Calculated properties

tetragonal MnNiH₄ [No. 123] was studied in vdW-DF2, where its cell volume per atom equals 6.5 Å3/atom.
orthorhombic In₆PNAs₄ [No. 25] was studied in PBEsol, where its cell volume per atom equals 25.2 Å3/atom.
orthorhombic cadmium indium selenide [No. 40] was studied in PET-MAD-S 1.6 (machine-learned potential), where its cell volume per atom equals 29.4 Å3/atom.
rhombohedral Ge₃Si₃N₈ [No. 146] (biaxially strained by -3% in the (0001) plane) was studied in PBEsol, where its cell volume per atom equals 10.0 Å3/atom.